First-principles data

SiHCl₃* → SiCl₃* + H* on the Si-terminated tetragonal MoSi₂(112) surface with 2.4 (CH₃)₃CN/nm² preadsorbed (cell cross-section 1.65 nm^2) was studied in harmonic transition-state theory on rev-vdW-DF2 (remark: this method missed its lab check on clean surfaces' barriers; the barrier may be too low, as DFT didn't follow the whole path; may be too fast, as any rise to the separated fragments isn't counted), where its log₁₀ of the forward rate constant kf (s⁻¹) at 200 °C equals 7.5, its log₁₀ of the forward rate constant kf (s⁻¹) at 300 °C equals 8.4, its log₁₀ of the forward rate constant kf (s⁻¹) at 400 °C equals 9.1 and its common logarithm of the reaction probability per surface collision from the gas phase at 300 °C, layer blocking not included equals -4.6.
the step in which adsorbed Al(CH₃)₂ and adsorbed RuF₅ react to give adsorbed Al(CH₃)₂F and adsorbed RuF₄ on Al/Ru-terminated RuAl(110) was studied in harmonic transition-state theory on optB88-vdW//rev-vdW-DF2 (remark: the same calculation in rev-vdW-DF2 missed its lab check on barriers), where its log10 of the forward rate constant in site⁻¹ s⁻¹ at 200 °C and unit coverages equals 9.3, its log10 of the forward rate constant in site⁻¹ s⁻¹ at 300 °C and unit coverages equals 9.7, its log10 of the forward rate constant in site⁻¹ s⁻¹ at 400 °C and unit coverages equals 10.1 and its log10 of the reverse rate constant in s⁻¹ at 300 °C, per site at unit coverages equals -4.0.
Within harmonic transition-state theory on rev-vdW-DF2, the reaction Ir(EtCp)(cod)* + O* → Ir(EtCp)* + cyclo[CH(O)CH2CH2CHCHCH2CH2CH]* on Ir(100) (cod: 1,5-cyclooctadiene) (remark: this method missed its lab check on barriers; the path may rise further; only an estimate, as no saddle converged) is found to have a log10 of the forward rate constant in site⁻¹ s⁻¹ at 200 °C and unit coverages of 4.4, a log10 of the forward rate constant in site⁻¹ s⁻¹ at 300 °C and unit coverages of 5.7, a log10 of the forward rate constant in site⁻¹ s⁻¹ at 400 °C and unit coverages of 6.7 and a log10 of the reverse rate constant in s⁻¹ at 300 °C, per site at unit coverages of -19.4.
Within harmonic transition-state theory on rev-vdW-DF2, the reaction dmap* → CH3N(CH3)CH2C(CH3)O* + H* on Al-terminated NiAl(100) (dmap: 1-dimethylamino-2-propoxide) (remark: this method missed its lab check on barriers; the barrier may be too low, as DFT didn't follow the whole path) is found to have a log₁₀ of the forward rate constant kf (s⁻¹) at 200 °C of 5.2, a log₁₀ of the forward rate constant kf (s⁻¹) at 300 °C of 6.6, a log₁₀ of the forward rate constant kf (s⁻¹) at 400 °C of 7.6 and a log10 of the reverse rate constant in s⁻¹ at 300 °C, per site at unit coverages of 2.8.
the reaction Ru(PhEt)* → Ru* + PhEt* on Ru(10-11) (PhEt: ethylbenzene) was studied in harmonic transition-state theory on RPBE//rev-vdW-DF2 (remark: DFT didn't follow the whole path), where its log₁₀ of the forward rate constant kf (s⁻¹) at 200 °C equals -0.4, its log₁₀ of the forward rate constant kf (s⁻¹) at 300 °C equals 1.9, its log₁₀ of the forward rate constant kf (s⁻¹) at 400 °C equals 3.5 and its log10 of the reverse rate constant in s⁻¹ at 300 °C, per site at unit coverages equals 4.5.
the reaction Ti(N(CH3)2)2Cl2* + SiH3* → Ti(N(CH3)2)2Cl* + SiH3Cl* on Si/Ti-terminated C54-TiSi2(131) (axes a < b < c) was studied in harmonic transition-state theory on r2SCAN+rVV10//rev-vdW-DF2 (remark: the same calculation in rev-vdW-DF2 missed its lab check on barriers), where its log10 of the forward rate constant in site⁻¹ s⁻¹ at 200 °C and unit coverages equals -1.8, its log10 of the forward rate constant in site⁻¹ s⁻¹ at 300 °C and unit coverages equals 1.1, its log10 of the forward rate constant in site⁻¹ s⁻¹ at 400 °C and unit coverages equals 3.2 and its log10 of the reverse rate constant in s⁻¹ at 300 °C, per site at unit coverages equals 2.6.
the reaction C2H4* → CH2CH* + H* on Rh(100) was studied in harmonic transition-state theory on r2SCAN+rVV10//rev-vdW-DF2 (remark: the same calculation in rev-vdW-DF2 missed its lab check on barriers), where its log₁₀ of the forward rate constant kf (s⁻¹) at 200 °C equals 10.9, its log₁₀ of the forward rate constant kf (s⁻¹) at 300 °C equals 11.2, its log₁₀ of the forward rate constant kf (s⁻¹) at 400 °C equals 11.4, its log10 of the reverse rate constant in s⁻¹ at 300 °C, per site at unit coverages equals 7.4 and its log10 γ at 300 °C, γ = reaction probability per gas-surface collision equals 0.0.
Within harmonic transition-state theory on optB88-vdW//rev-vdW-DF2, the reaction BH3* → BH2* + H* on Mo(321) precovered with 6.3 I per nm² (1.11 nm² cell) (remark: the same calculation in rev-vdW-DF2 missed its lab check on clean surfaces' barriers) is found to have a log₁₀ of the forward rate constant kf (s⁻¹) at 200 °C of 10.6, a log₁₀ of the forward rate constant kf (s⁻¹) at 300 °C of 11.0, a log₁₀ of the forward rate constant kf (s⁻¹) at 400 °C of 11.4 and a log10 of the reverse rate constant in s⁻¹ at 300 °C, per site at unit coverages of 6.9.
Within harmonic transition-state theory on optB88-vdW//rev-vdW-DF2, the reaction dmap* → CH3N(CH3)CH2C(CH3)O* + H* on Ni/Si-terminated NiSi(111) precovered with 10.4 O per nm² (1.16 nm² cell, dmap: 1-dimethylamino-2-propoxide) (remark: the same calculation in rev-vdW-DF2 missed its lab check on clean surfaces' barriers; the surface itself rearranges; the layer rearranges into a lower form than its reference; the layer has a lower arrangement that the search missed; counts from the reactant's rearranged layer; the search may have missed a lower arrangement of the layer; may include a further rebuilding of the surface) is found to have a log₁₀ of the forward rate constant kf (s⁻¹) at 200 °C of -4.7, a log₁₀ of the forward rate constant kf (s⁻¹) at 300 °C of -1.5 and a log₁₀ of the forward rate constant kf (s⁻¹) at 400 °C of 0.7.
Pt(CH₃)(CO)₂* dissociation into Pt(CO)₂* and CH₃* on Pt(111) was studied in harmonic transition-state theory on optB88-vdW//rev-vdW-DF2 (remark: the same calculation in rev-vdW-DF2 missed its lab check on barriers; a ligand is bound by another atom than usual; the barrier may be too low, as DFT didn't follow the whole path; an earlier saddle may be higher), where its log₁₀ of the forward rate constant kf (s⁻¹) at 200 °C equals 8.6, its log₁₀ of the forward rate constant kf (s⁻¹) at 300 °C equals 9.4 and its log₁₀ of the forward rate constant kf (s⁻¹) at 400 °C equals 10.0.
the reaction TiCpCl3* + H* → TiCl3* + CpH* on Si/Ti-terminated Ti5Si3(0001) was studied in harmonic transition-state theory on optB88-vdW//rev-vdW-DF2 (remark: the same calculation in rev-vdW-DF2 missed its lab check on barriers; the program warned about an electronic state; a much lower path may exist; DFT didn't follow the whole path), where its log10 of the forward rate constant in site⁻¹ s⁻¹ at 200 °C and unit coverages equals -14.0, its log10 of the forward rate constant in site⁻¹ s⁻¹ at 300 °C and unit coverages equals -9.2, its log10 of the forward rate constant in site⁻¹ s⁻¹ at 400 °C and unit coverages equals -5.8 and its log10 of the reverse rate constant in s⁻¹ at 300 °C, per site at unit coverages equals -11.6.
the reaction Ni(tmeda)Cl₂* + AlCl₃* → Ni(tmeda)Cl* + AlCl₄* on Al-terminated Ni₂Al₃(101̄1) (tmeda: tetramethylethylenediamine) was studied in harmonic transition-state theory on optB88-vdW//rev-vdW-DF2 (remark: the same calculation in rev-vdW-DF2 missed its lab check on barriers; the path may rise further; a much lower path may exist; only an estimate, as no saddle converged), where its log10 of the forward rate constant in site⁻¹ s⁻¹ at 200 °C and unit coverages equals -5.7, its log10 of the forward rate constant in site⁻¹ s⁻¹ at 300 °C and unit coverages equals -2.7, its log10 of the forward rate constant in site⁻¹ s⁻¹ at 400 °C and unit coverages equals -0.6 and its log10 of the reverse rate constant in s⁻¹ at 300 °C, per site at unit coverages equals -0.8.
the reaction CH3CCHC(CH2)O* → CH3CCHCCH2* + O* on Al/Cu-terminated θ-CuAl2(101) was studied in harmonic transition-state theory on RPBE//rev-vdW-DF2, where its log₁₀ of the forward rate constant kf (s⁻¹) at 200 °C equals 5.8, its log₁₀ of the forward rate constant kf (s⁻¹) at 300 °C equals 7.1, its log₁₀ of the forward rate constant kf (s⁻¹) at 400 °C equals 8.0 and its log10 of the reverse rate constant in s⁻¹ at 300 °C, per site at unit coverages equals 0.3.
the step Zr(C<sub>2</sub>H<sub>5</sub>)Br<sub>3</sub>* + H* -> ZrBr<sub>3</sub>* + C<sub>2</sub>H<sub>6</sub>* over Al-terminated D0₂₃ ZrAl<sub>3</sub>(110) was studied in harmonic transition-state theory on RPBE//rev-vdW-DF2, where its log10 of the forward rate constant in site⁻¹ s⁻¹ at 200 °C and unit coverages equals 6.8, its log10 of the forward rate constant in site⁻¹ s⁻¹ at 300 °C and unit coverages equals 8.0, its log10 of the forward rate constant in site⁻¹ s⁻¹ at 400 °C and unit coverages equals 8.9 and its log10 of the reverse rate constant in s⁻¹ at 300 °C, per site at unit coverages equals 3.6.
Within harmonic transition-state theory on RPBE//rev-vdW-DF2, the reaction HfCp(NH)Cl2* + H* → HfCp(NH)Cl* + HCl* on Hf/N-terminated HfN(100) (remark: the surface itself rearranges; freeing the products takes more than this barrier; only an estimate, as no saddle converged; a reactant or product has no intact minimum) is found to have a log10 of the forward rate constant in site⁻¹ s⁻¹ at 200 °C and unit coverages of -3.1, a log10 of the forward rate constant in site⁻¹ s⁻¹ at 300 °C and unit coverages of -0.4 and a log10 of the forward rate constant in site⁻¹ s⁻¹ at 400 °C and unit coverages of 1.6.
Within harmonic transition-state theory on rev-vdW-DF2, the reaction Si2Cl6* → 2 SiCl3* on Si-terminated CoSi2(111) precovered with 1.3 iPr-amd per nm² (1.49 nm² cell, iPr-amd: N,N'-diisopropylacetamidinate) (remark: this method missed its lab check on clean surfaces' barriers; only an estimate, as no saddle converged; may be too fast, as any rise to the separated fragments isn't counted) is found to have a log₁₀ of the forward rate constant kf (s⁻¹) at 200 °C of -7.6, a log₁₀ of the forward rate constant kf (s⁻¹) at 300 °C of -4.0, a log₁₀ of the forward rate constant kf (s⁻¹) at 400 °C of -1.4 and a common logarithm of the reaction probability per surface collision from the gas phase at 300 °C, layer blocking not included of -16.8.